First-principles data

Calculations on F⁻-induced Si–O bond scission in the SiO2 model cluster SiF3-OSiF3 in water (associative attack at 1 molar etchant, with 3 more water molecules included explicitly) with r2SCAN-D4/SMD//B3LYP-D4 (remark: this method missed its lab check) yield a Gibbs energy barrier at 25 °C (largest rise from the reactants or any minimum reached first) of 34.1 kJ/mol and a log10 of the Eyring rate per bond in s⁻¹ (25 °C, 1 mol/L of etchant) of 6.8. With LC-ωPBE-D3(BJ)/SMD//B3LYP-D4, we obtain for the oxidation of the Ge–Si bond in the SiGe cluster model Ge(SiH3)(OH)2-SiH3 by H2SO5 in aqueous solution (3 extra explicit H2O, preassociated etchant at 1 mol/L, multistep oxidation) (remark: this method missed its lab check; a lower path may exist; ωB97M-V's barriers for Ge and SiGe are far above those from measured etch rates) a Gibbs energy barrier at 25 °C (largest rise from the reactants or any minimum reached first) of 111.6 kJ/mol and a log10 of the Eyring rate per bond in s⁻¹ (25 °C, 1 mol/L of preassociated etchant) of -6.8. Calculations on the aqueous oxidation of the Si-Si bond of SiH(SiH3)(OH)-SiH3 (a cluster model of silicon) by peracetic acid (3 further explicit waters, etchant at 1 mol/L, multistep oxidation) with ωB97M-V/C-PCM//B3LYP-D4 (remark: this method missed its lab check) yield a Gibbs energy barrier at 25 °C (largest rise from the reactants or any minimum reached first) of 91.1 kJ/mol and a log10 of the Eyring rate per bond in s⁻¹ (25 °C, 1 mol/L of etchant) of -3.2. Calculations on the aqueous NbO(OH)2-ONbO(OH)2 + OH⁻ reaction (Nb–O cleavage, Nb2O5 cluster model) (1 M etchant, +3 explicit H2O, hydrolytic cleavage) with ωB97M-V/SMD//B3LYP-D4 (remark: this method missed its lab check; the metal has fewer neighbors than in many solids, so may react far more easily than its film; the metal may hold too few waters; ωB97M-V's barriers on metals are below measured ones; forms with a further bridge, which can be much lower, were left out) yield a Gibbs energy barrier at 25 °C (largest rise from the reactants or any minimum reached first) of 62.1 kJ/mol and a log10 of the Eyring rate per bond in s⁻¹ (25 °C, 1 mol/L of etchant) of 1.9. Calculations on the aqueous cleavage of the Ge-Si bond of Ge(GeH3)(SiH3)(OH)-SiH3 (a cluster model of SiGe) by water (3 further explicit waters, in pure water, an alternative to the lowest path found, direct path with no adduct) with ωB97M-V/SMD//B3LYP-D4 (remark: this method missed its lab check; rough, as a constrained structure stands in for a saddle; ωB97M-V's barriers for Ge and SiGe are far above those from measured etch rates) yield a Gibbs energy barrier at 25 °C (largest rise from the reactants or any minimum reached first) of 169.7 kJ/mol. Calculations on Si-O bond breaking by H3PO4(aq) in a cluster model of HSQ (SiH(OH)2-OSiH3) (associative attack at 1 molar etchant, with 3 more water molecules included explicitly) with ωB97M-V/C-PCM//B3LYP-D4 (remark: this method missed its lab check) yield a Gibbs energy barrier at 25 °C (largest rise from the reactants or any minimum reached first) of 68.1 kJ/mol and a log10 of the Eyring rate per bond in s⁻¹ (25 °C, 1 mol/L of etchant) of 0.9. Calculations on aqueous-phase, H2PO4⁻-mediated Si–N hydrolysis of the SiN_x cluster model SiF3-N(SiH3)2 (associative attack at 1 molar etchant, with 3 more water molecules included explicitly) with ωB97M-V/C-PCM//B3LYP-D4 (remark: this method missed its lab check; another path, with a much lower barrier, may be taken instead; ωB97M-V's Si-N barriers are far below those from measured etch rates) yield a Gibbs energy barrier at 25 °C (largest rise from the reactants or any minimum reached first, even off the path) of 48.7 kJ/mol and a log10 of the Eyring rate per bond in s⁻¹ (25 °C, 1 mol/L of etchant) of 4.3. Calculations on the aqueous oxidation of the Ge-H bond of GeH(GeH3)2-H (a cluster model of germanium) by H2SO5 (3 further explicit waters, etchant at 1 mol/L, its parts already together, one-step oxidation) with PBE0-D3(BJ)/SMD//B3LYP-D4 (remark: this method missed its lab check; B3LYP-D4 and ωB97M-V disagree, so the saddle may be misplaced; ωB97M-V's barriers for Ge and SiGe are far above those from measured etch rates) yield a Gibbs energy barrier at 25 °C (largest rise from the reactants or any minimum reached first) of 90.5 kJ/mol and a log10 of the Eyring rate per bond in s⁻¹ (25 °C, 1 mol/L of preassociated etchant) of -3.1. With LC-ωPBE-D3(BJ)/SMD//B3LYP-D4, we obtain for the aqueous oxidation of the Ge-Ge bond of Ge(GeH3)(SiH3)(OH)-GeH3 (a cluster model of SiGe) by peracetic acid (3 additional explicit water molecules, 1 M etchant, single-step oxidation) (remark: this method missed its lab check; B3LYP-D4 and ωB97M-V disagree, so the saddle may be misplaced; ωB97M-V's barriers for Ge and SiGe are far above those from measured etch rates) a Gibbs energy barrier at 25 °C (largest rise from the reactants or any minimum reached first) of 157.1 kJ/mol and a log10 of the Eyring rate per bond in s⁻¹ (25 °C, 1 mol/L of etchant) of -14.7. With PBE0-D3(BJ)/SMD//B3LYP-D4, we obtain for the aqueous cleavage of the Si-N bond of Si(NH2)2F-NHSiH3 (a cluster model of silicon nitride) by acid hydrolysis with H3O⁺ (no further explicit waters, etchant at 1 mol/L, associative path) (remark: this method missed its lab check; probably overstates the barrier, as another protonated group would leave first; a lower path may exist; with so few waters the separated reactants lie too high, so the etchant seems too reactive; ωB97M-V's Si-N barriers are far below those from measured etch rates) a Gibbs energy barrier at 25 °C (largest rise from the reactants or any minimum reached first) of 122.4 kJ/mol and a log10 of the Eyring rate per bond in s⁻¹ (25 °C, 1 mol/L of etchant) of -8.6. With LC-ωPBE-D3(BJ)/SMD//B3LYP-D4, we obtain for the aqueous Si(OSiH3)(OH)2-OSiH3 + NH2O⁻ reaction (Si–O cleavage, SiO2 cluster model) (associative attack at 1 molar etchant, with 3 more water molecules included explicitly) (remark: this method missed its lab check) a Gibbs energy barrier at 25 °C (largest rise from the reactants or any minimum reached first) of 64.8 kJ/mol and a log10 of the Eyring rate per bond in s⁻¹ (25 °C, 1 mol/L of etchant) of 1.4. With r2SCAN-D4/SMD//B3LYP-D4, we obtain for Ge–Si bond oxidation by peracetic acid in water (GeH(SiH3)F–SiH3 cluster model of SiGe) (3 extra explicit H2O, [etchant] = 1 M, multistep oxidation pathway) (remark: this method missed its lab check; ωB97M-V's barriers for Ge and SiGe are far above those from measured etch rates) a Gibbs energy barrier at 25 °C (largest rise from the reactants or any minimum reached first) of 59.3 kJ/mol and a log10 of the Eyring rate per bond in s⁻¹ (25 °C, 1 mol/L of etchant) of 2.4.